r²SCAN gives GeO2, doped with 10^18 cm⁻³ Al, grown at 900 °C with anion share 1 and 10^0 bar of hydrogen (remark: hydrogen from H2 or its compound with the anion, whichever gives it the lower chemical potential) a Fermi level at 300 K of 0.118 eV, a log10 of the compensating charge per cm³ of 14.13, a log10 of the solubility per cm³ of 20.30 and a supersaturation of -1.09 eV.
r²SCAN predicts that a crystal of GaN grown under hydrogen at 10^0 bar, anion share 1 and a temperature of 1250 °C, with magnesium doping of 10^17.6 per cm³ (remark: hydrogen from H2 or its compound with the anion, whichever gives it the lower chemical potential) has a Fermi level at 300 K of 0.188 eV.
HSE (33% exact exchange) defect energies in mass-action equations gives lithium-doped ZnO with a dopant concentration of 10^15.3 cm⁻³, annealed at 950 °C after growth at 1000 °C, an anion share of 0.85 and a hydrogen partial pressure of 10^0 bar (remark: hydrogen from H2 or its compound with the anion, whichever gives it the lower chemical potential) a Fermi level at 300 K of 0.472 eV, a log10 of the solubility per cm³ of 20.06 and a supersaturation of -1.11 eV.